Computed values

Compound & Space group & Case & Theory & Remark & Result \\
\hline
Ni$_{2}$Ge$_{3}$O$_{8}$ & C2/m & - & LDA+U+SOC & - & maximum site-projected spin moment 1.777 Bohr magnetons; largest orbital moment magnitude on any atom 0.262 Bohr magnetons \\
MnZrO$_{3}$ & R$\bar{3}$ & - & r2SCAN & - & maximum site-projected spin moment 4.345 Bohr magnetons \\
SmYO$_{2}$Br$_{2}$ & Imma & (001) plane strained biaxially by +1%, remaining dimensions unchanged & rVV10 & - & maximum site-projected spin moment 4.957 Bohr magnetons \\
Mn$_{2}$IrSn & F$\bar{4}$3m & - & PBEsol & not the ground state & maximum site-projected spin moment 3.159 Bohr magnetons \\
α-oxygen & - & external pressure of 6 GPa & rev-vdW-DF2 & - & maximum site-projected spin moment 0.814 Bohr magnetons \\
CrSbF$_{6}$ & R$\bar{3}$ & - & HSE06 & doubtful: it relaxed to a cell whose proportions differ from the given one's by over 8% & maximum site-projected spin moment 2.598 Bohr magnetons \\
NdHI$_{2}$ & P6$_{3}$/mmc & +1.5% shear, axes [11$\bar{2}$0] and [0001] & HSE06+D3(BJ) & - & maximum site-projected spin moment 2.845 Bohr magnetons \\
ScIrCoO$_{6}$ & P312 & constrained to the LaIrCoO$_{6}$ lattice & HSE06 & - & maximum site-projected spin moment 1.200 Bohr magnetons \\